| Compound | Symmetry | Theory | Result |
|---|---|---|---|
| Ti-Mn-Rh compound Ti2MnRh | P4/mmm | r2SCAN meta-GGA | principal EFG component V_zz at the Ti site -0.09 ×10²¹ V/m²; Ti quadrupolar asymmetry parameter η_Q 0.00; magnitude of the Ti quadrupole coupling constant 0.519 MHz; highest NQR transition frequency for Ti 0.111 MHz; principal EFG component V_zz at the Mn site 2.34 ×10²¹ V/m²; Mn quadrupolar asymmetry parameter η_Q 0.00 |
| Cs3RbCu2F9 | P-3m1 | r2SCAN meta-GGA | principal EFG component V_zz at the Rb site -5.21 ×10²¹ V/m²; Rb quadrupolar asymmetry parameter η_Q 0.27; magnitude of the Rb quadrupole coupling constant 16.8 MHz; highest NQR transition frequency for Rb 8.51 MHz; principal EFG component V_zz at the Cu site -13.4 ×10²¹ V/m²; Cu quadrupolar asymmetry parameter η_Q 0.05 |
| Ni-Zn-Ga compound Ni4ZnGa3 | P4/mmm | r2SCAN meta-GGA | principal EFG component V_zz at the Ni site 0.63 ×10²¹ V/m²; Ni quadrupolar asymmetry parameter η_Q 0.94; magnitude of the Ni quadrupole coupling constant 2.48 MHz; highest NQR transition frequency for Ni 1.41 MHz; principal EFG component V_zz at the Zn site -0.21 ×10²¹ V/m²; Zn quadrupolar asymmetry parameter η_Q 0.00 |
| uranium cobalt germanide (UCo2Ge2) | I4/mmm | r2SCAN meta-GGA | principal EFG component V_zz at the Co site -1.45 ×10²¹ V/m²; Co quadrupolar asymmetry parameter η_Q 0.00; magnitude of the Co quadrupole coupling constant 14.8 MHz; highest NQR transition frequency for Co 3.17 MHz; principal EFG component V_zz at the Ge site 8.33 ×10²¹ V/m²; Ge quadrupolar asymmetry parameter η_Q 0.00 |
| Ce-Al compound Ce3Al | P63/mmc | r2SCAN meta-GGA | principal EFG component V_zz at the Al site -0.29 ×10²¹ V/m²; Al quadrupolar asymmetry parameter η_Q 0.00; magnitude of the Al quadrupole coupling constant 1.04 MHz; highest NQR transition frequency for Al 0.311 MHz |
| Ba-Rh-Sn compound Ba2RhSn2 | C2/m | r2SCAN meta-GGA | principal EFG component V_zz at the Rh site 5.81 ×10²¹ V/m²; Rh quadrupolar asymmetry parameter η_Q 0.23 |
| Ti-Ni-Ir compound TiNi4Ir | F-43m | r2SCAN meta-GGA | principal EFG component V_zz at the Ti site 0.00 ×10²¹ V/m²; principal EFG component V_zz at the Ni site 1.24 ×10²¹ V/m²; Ni quadrupolar asymmetry parameter η_Q 0.00; magnitude of the Ni quadrupole coupling constant 4.85 MHz; highest NQR transition frequency for Ni 2.43 MHz; principal EFG component V_zz at the Ir site 0.00 ×10²¹ V/m² |
| C5H5CuIN3O2 | P21/c | r²SCAN+rVV10 | principal EFG component V_zz at the Cu site -4.98 ×10²¹ V/m²; Cu quadrupolar asymmetry parameter η_Q 0.32; magnitude of the Cu quadrupole coupling constant 26.5 MHz; highest NQR transition frequency for Cu 13.5 MHz; principal EFG component V_zz at the I site -25.5 ×10²¹ V/m²; I quadrupolar asymmetry parameter η_Q 0.67 |